First-principles data

rigid-ion Morse (force field) gives Sn3GeO8 (C222) a shear modulus (Hill average) of 73.28 GPa, a Young's modulus (Hill average) of 193.9 GPa, a Poisson's ratio (Hill average) of 0.323, a longitudinal speed of sound in a polycrystal of 6.721 km/s, a transverse speed of sound in a polycrystal of 3.438 km/s and an elastic Debye temperature of 495.0 K.
WC predicts that InHgSb (C2/m) has a volume of 25.7 Å³/atom.
MACE-MPA-0 (machine-learned potential) gives Zn2CdSeTe2 (P3m1) (+0.75% [11-20] uniaxial strain) a volume of 30.1 Å³/atom.
DFT (r2SCAN) gives CuPdTi4 (P4/mmm) an elastic constant C33 of 177.8 GPa, an elastic constant C44 of 84.96 GPa, a Poisson's ratio (Hill average) of 0.323, a longitudinal speed of sound in a polycrystal of 5.846 km/s, a transverse speed of sound in a polycrystal of 2.987 km/s and an elastic Debye temperature of 398.3 K.
mBEEF gives PdCo2SiO4 (Fmm2) a largest spin moment on one atom of 2.522 μB.
PET-OMAD-S+D3(BJ) (machine-learned potential) predicts that Zn2Cd3Se4Te (R3m) has a formation energy of -0.44 eV/atom.
DFT (r2SCAN) predicts that ZnHgCd4Te6 (P3m1) has a lowest optical phonon at the zone centre (negative if imaginary) of 16.06 cm⁻¹.
DFT (r2SCAN) predicts that Sr4Zn8SnGeSi6 (I-42m) (at 7.5 GPa) has a density of states within about 0.4 eV of the Fermi level of 0.154 states/eV per atom.
SevenNet-l3i5+D3(BJ) (machine-learned potential) gives In5N2P2Sb (R3m) (at 3 GPa) a volume of 21.5 Å³/atom.
hybrid DFT (HSE06) gives Ca4N2Se (Cmcm) (under 5 GPa pressure) a lattice constant a of 3.651 Å, a lattice constant b of 11.97 Å, a lattice constant c of 11.90 Å, a density of 3.414 g/cm³, a mean distance to the nearest neighbour of 2.438 Å and a shortest distance from N to its first shell of neighbours of 2.330 Å.
BEEF-vdW predicts that In2Cu2Pd3 (C2/m) has a density of states within about 0.2 eV of the Fermi level of 0.363 states/eV per atom.
DFT (PBEsol) gives Al4AgCo3 (P3m1) a calculated band gap of 0.00 eV.
GW (G0W0 from HSE06) predicts that PbSnBeMgP4 (I-4) has a calculated band gap of 1.36 eV.
SevenNet-l3i5 (machine-learned potential) gives CoVSi (F-43m) a shear modulus (Hill average) of 41.05 GPa, a Young's modulus (Hill average) of 116.0 GPa, an elastic constant C11 of 270.5 GPa, an elastic constant C12 of 197.6 GPa, an elastic constant C44 of 44.42 GPa and a Poisson's ratio (Hill average) of 0.413.
DFT (r2SCAN) predicts that IrMg3O6 (R-3) (under biaxial strain of +2% in the (0001) plane, other dimensions fixed) has a mean distance to the nearest neighbour of 1.972 Å, a shortest distance from Mg to its first shell of neighbours of 2.030 Å and a longest distance from Mg to its first shell of neighbours of 2.219 Å.
hybrid DFT (HSE06) gives Ta5WCo4 (P4/mmm) a volume of 14.5 Å³/atom.